Calculated properties

formula	symmetry	system	functional	heat of formation [eV atom⁻¹]	measured
Ba2Ga3Zn	P6/mmm, no. 191	-	DFT-r2SCAN	-0.47	-
MnFe4Al8	I4/mmm	-	DFT-r2SCAN	-0.21	-
half-Heusler NbIrGe	F-43m	-	DFT-r2SCAN	-0.73	-
Li2ZrP2	P-3m1	-	DFT-r2SCAN	-1.09	-
BaKSi4	C222_1, no. 20	-	DFT-r2SCAN	-0.17	-
HgLa3N	Pm-3m, no. 221	-	DFT-PBE	-0.78	-
iron(II) iodide	Pnnm, no. 58	-	r2SCAN+U	-0.36	FeI2 (P-3m1): formation enthalpy = -25 kcal/mol (298 K)
Fe2O5Rb2	I2_13, no. 199	-	r2SCAN+U	-1.39	-
CdP8Te	Pc, no. 7	-	r2SCAN+rVV10	-0.09	-
beta-silicon tetrabromide	-	-	r2SCAN+D4	-0.90	-
BaFLiSe	P4/nmm, no. 129	-	r2SCAN+rVV10	-2.76	-
B2CN2	R3m, no. 160	-	DFT-r2SCAN	-0.97	-
chromium oxyhydroxide	Pnma, no. 62	-	DFT-r2SCAN	-1.93	Cr2O3(H2O) (phase not stated): formation enthalpy = -358 kcal/mol (298 K)
Ba3CuO5Sr	Pmmn, no. 59	-	DFT-r2SCAN	-2.44	-
BRuW	Cmcm, no. 63	-	DFT-r2SCAN	-0.13	-
LuOs2Pa	Fm-3m, no. 225	spin polarization neglected	DFT-r2SCAN	-0.31	-